HSE06+D3(BJ) predicts that triclinic Cu<sub>2</sub>TeI<sub>3</sub>Br<sub>3</sub> in P1, #1 (remark: doubtful: this method may have relaxed the cell to another structure than the given one) has a ΔE<sub>f</sub> of -0.50 eV atom⁻¹.